| compound | system | functional | remark | thermodynamic charge-state transition energy (+1/0) measured from the valence band top of amorphous Si$_{3}$N$_{4}$ [eV] |
|---|---|---|---|---|
| V_N near the interface of SiO$_{2}$ and Si$_{3}$N$_{4}$, with SiO$_{2}$ on top | a-Si$_{3}$N$_{4}$ side, 0.7 Å from interface 1, site with 3 Si nearest neighbors | TASK | one site in one model; a metastable level in HSE06; the defect moves or rebonds away from this site; the same calculation in HSE06 missed its lab check | 2.62 |